First-principles data

| formula | symmetry | case | theory | volume per atom [Å^3/atom] |
|---|---|---|---|---|
| KNa2POS3 | Cm | +3% biaxial strain in the (001) plane | r²SCAN | 21.9 |